DFT results

Ag₃Na₃K₂Se₄ [Cm, No. 8], under biaxial strain of -2% in the (001) plane by GGA-PBE → average electron effective mass 0.26 mₑ